First-principles data

- amorphous InGaZnO4, Zn atom (bonded to 4 O; 3.84 Å from the defect) at an O vacancy holding one H (charge -1; as H on metal; the missing O was bonded to 1 In and 2 Zn; nearest metals Zn at 1.9 Å, In at 2.2 Å, Zn at 2.4 Å, Ga at 3.0 Å and Zn at 3.5 Å): r²SCAN (remark: not checked against measurements; a learned potential made the glass; metals trap two of the electrons, and in HSE06 such forms are almost never as stable as charge +1; without the cell's charged background, about 0.2 eV higher per unit of positive charge; with the core hole its sign may differ) initial-state chemical shift of the Zn 1s binding energy from its mean in the defect-free film 0.14 eV, initial-state Zn 1s core-level binding energy shift relative to the same atom in the defect-free structure 0.08 eV